Computed values

- rhombohedral ZrNb<sub>3</sub>O<sub>6</sub> (R-3, No. 148): HSE06 calculated largest gap near E<sub>F</sub> 1.956 eV, calculated HOMO-LUMO energy gap ΔE<sub>HL</sub> 1.956 eV
- monoclinic Sr<sub>2</sub>Sn<sub>3</sub>O<sub>8</sub> (C2/m, No. 12), (110) slab, 5.6 Å slab: r2SCAN+D3(BJ)-ATM calculated E<sub>g</sub>^dir 2.719 eV
- cubic ZrAu<sub>2</sub>Al (Fm-3m, No. 225), Ti atom occupying a Zr lattice site, 1 out of 8: TM N(E) within ~0.4 eV of E<sub>F</sub> 0.403 states/eV per atom
- double perovskite Ba<sub>2</sub>YNbO<sub>6</sub>, (110) slab, 11.9 Å slab: AM05 (remark: doubtful: it includes the strain energy of another functional's geometry) γ<sub>surf</sub> 1.26 J/m²